A substitutional S impurity at the O site paired with a substitutional Lu impurity at the Hf site in baddeleyite-type HfO2 (charge 0, spin 1/2, on the O site with 3 Hf at a mean 2.08 Å, about C1 symmetry, nucleus: O with 2 Hf at 2.02 to 2.08 Å and 1 Lu at 2.17 Å, 3.06 Å from the atom with the most spin) was studied in r2SCAN on HSE06 geometries (remark: this charge is never the stable one; in a test radical the isotropic part was over 25% off the all-electron value), where its isotropic ¹⁷O hyperfine coupling a equals -7.19 MHz and its axial ¹⁷O hyperfine coupling b (A∥ = a + 2b) equals -3.38 MHz. Within PBEsol on HSE06 geometries, a substitutional Hf impurity at the Zr site paired with a substitutional Cl impurity at the O site in monoclinic ZrO2 (charge 0, spin 1/2, on the O site with 3 Zr at a mean 2.09 Å, about C1 symmetry, nucleus: O with 4 Zr at 2.10 to 2.30 Å, 2.1 Å from the atom with the most spin) is found to have an isotropic ¹⁷O hyperfine coupling a of 2.37 MHz, an axial ¹⁷O hyperfine coupling b (A∥ = a + 2b) of -5.69 MHz, a quadrupole coupling eQVzz/h of ¹⁷O of -0.36 MHz and a net spin on the atom (in its Voronoi cell) of 0.065 electrons.